DFT results

## monoclinic ordered Mg0.5Zn0.5O (Pm), +2% equibiaxial strain in (010)
AM05 results
me*: 0.26 mₑ